MACE-MPA-0 (machine-learned potential) run on germanium diselenide in I-42d, neutral V_Ge center, supercell of 24 atoms, under germanium-rich conditions finished: defect formation energy = 2.2 eV
DFT-PBEsol run on CoScSi (010) in Pnma, 5.9 Å thick finished: N(E) within ~0.2 eV of E_F = 0.684 states/eV per atom
DFT-r2SCAN run on GeSb2Se4 (11-20) in R-3m, 9.6 Å thick (remark: doubtful: it includes the strain energy of another functional's geometry) finished: surface formation energy = -0.1 J/m²
DFT-PBEsol run on hcp lithium metal (0001), 5.1 Å thick (remark: doubtful: it includes the strain energy of another functional's geometry) finished: surface formation energy = 0.5 J/m²
r2SCAN+rVV10 run on 1T'-molybdenum ditelluride finished: N(E) within ~0.4 eV of E_F = 0.308 states/eV per atom
DFT-PBE run on ordered K0.5Na0.5HS in Pm finished: harmonic mean of the directional hole effective masses = 1.038 mₑ
SCAN run on manganese(II) sulfide in R-3m, Sb_Mn center, substitution level 1/14 finished: net spin magnetisation per cell = 4 Bohr magnetons, maximum spin magnetic moment on a single atom = 4.359 Bohr magnetons
DFT-PBE run on PtZrSi2 in Pmma, neutral V_Pt center, 32-atom host supercell finished: N(E) within ~0.4 eV of E_F = 0.498 states/eV per atom
DFT-PBEsol run on NbTaHfC3 in P3m1, neutral Hf_Nb center, 24-atom supercell, elemental reference states finished: defect formation energy = -0.9 eV
DFT-HSE06 run on ordered In0.6Al0.4P0.2As0.8 in Cm finished: calculated largest energy gap near the Fermi level = 1.113 eV, calculated energy of the lowest unoccupied state relative to the highest occupied state = 1.113 eV
DFT-PBE run on dicopper antimonide, film, in (100) orientation,, thickness ≈ 8 Å, Au substituted for the outermost Cu finished: average nearest-neighbor distance = 2.660 angstrom, vertical distance between the top and bottom atoms = 7.703 angstrom, separation between a replacement atom and the closest atom in the rest of the thin film = 2.682 angstrom
DFT (LDA) run on Cu2SeTe in Pmm2, sheet, 3 layers finished: calculated electronic band gap = 0.0 eV
DFT-PBE run on Ba2BiSbS6 in C2/m finished: ΔH_f = -0.9 eV per atom
DFT-PBE run on NiRuSi2 (100) in P21, 4.6 Å thick finished: vacuum work function = 4.5 eV
DFT-PBE run on MoTiC (100) in I-4m2, 4.3 Å thick finished: vacuum work function = 3.9 eV
DFT (LDA) run on CdTe, (110) film, about 9 Å thick, with Se for the outermost Te finished: electron affinity = 4.4 eV
PBE+D3(BJ) run on Hf3S2Se2Te2 in C2/m, free-standing 2D crystal, 2 monolayers (remark: doubtful) finished: N(E) within ~0.2 eV of E_F = 0.146 states/eV per atom
SevenNet-l3i5 (machine-learned potential) run on Ga6As5Sb in P1, neutral V_As center (site 5 of 5), 24-atom supercell, elemental reference states finished: defect formation energy = 2.6 eV
PBEsol0 run on vacancy-ordered double perovskite rubidium hexachloroplatinate(IV) finished: calculated energy of the lowest unoccupied state relative to the highest occupied state = 3.976 eV
r2SCAN+rVV10 run on BeCdSn2P4 in I-4 finished: volume per atom = 22 Å3/atom
DFT-PBE run on calcium sulphide in I4/mmm, neutral V_Ca center, biaxially strained by -1.5% in the (001) plane, cell of 32 atoms (remark: doubtful: the moment doesn't fit the electron count, so bands are partly filled on this k-mesh) finished: net spin magnetisation per cell = 1.477 Bohr magnetons, maximum spin magnetic moment on a single atom = 0.106 Bohr magnetons
DFT-PBE run on C54-titanium disilicide (001), 6.4 Å thick (remark: doubtful: it includes the strain energy of another functional's geometry) finished: surface formation energy = 1.9 J/m²
DFT-PBE run on Ta2MoCo9 in R-3m, (0001) surface, 12.3 Å film finished: vacuum work function = 4.7 eV
DFT-r2SCAN run on Nb2YLaO8 in C2, Re_Nb center (site 2 of 2), substitution level 1/4 (remark: doubtful: it includes the strain energy of another functional's geometry) finished: substitution energy = 5.1 eV
DFT (LDA) run on ordered GaTe0.5Se0.25S0.25 in P3m1, P_S center, substitution level 1/4 (remark: doubtful) finished: net spin magnetisation per cell = 0.099 Bohr magnetons, maximum spin magnetic moment on a single atom = 0.021 Bohr magnetons
DFT-PBEsol run on Pb3S2Se in P-3m1, (11-20) surface, 8.4 Å film finished: electron affinity = 3.5 eV
DFT-r2SCAN run on KNO3 in R3m, (11-20) surface, 8.3 Å film finished: average nearest-neighbor distance = 1.556 angstrom, slab thickness d between the centres of the outermost atoms = 7.035 angstrom, shortest nearest-neighbor distance = 1.257 angstrom
RPBE run on ordered Hf0.25Ti0.75N in Cmmm, O_N center (next to 1 Hf and 5 Ti), 12.5% O-doped finished: N(E) within ~0.4 eV of E_F = 0.371 states/eV per atom
HSE06@PBE run on tantala in Pmmn finished: calculated electronic band gap = 4.0 eV [experiment: Ta2O5 (phase not stated): band gap = 4.0 eV (approximate)]
DFT-PBEsol run on ordered Ga0.8Al0.2As (100) in I-4, 18.0 Å thick finished: ionization potential (IP) = 5.0 eV
DFT-PBEsol run on alpha-silicon nitride, C_N center (site 4 of 4), substitution level 1/16 finished: net spin magnetisation per cell = 0.999 Bohr magnetons, maximum spin magnetic moment on a single atom = 0.355 Bohr magnetons
DFT-PBEsol run on InGa2N3 in P63mc, neutral In vacancy, 36-atom cell finished: net spin magnetisation per cell = 3 Bohr magnetons, maximum spin magnetic moment on a single atom = 0.489 Bohr magnetons